First-principles data

1. Cu4Ge2SeSTe4 in Cm: PBEsol+D3(BJ) (remark: doubtful: it includes the strain energy of another functional's geometry) excess enthalpy over a mechanical mixture of Imm2 Cu$_{2}$GeSeTe$_{2}$ and Imm2 Cu$_{2}$GeSTe$_{2}$ 1.243 meV atom⁻¹
2. SrMgGe in Pnma: PBEsol Voigt–Reuss–Hill shear modulus 33.86 GPa, modulus of elasticity (Hill average) 80.93 GPa, Poisson's ratio (Voigt–Reuss–Hill average) 0.195, longitudinal wave speed c$_{L}$ in a polycrystal 4.691 km s⁻¹, speed of sound (shear waves, polycrystal) 2.886 km s⁻¹, elastic-constant Debye temperature T$_{D}$ 323.7 K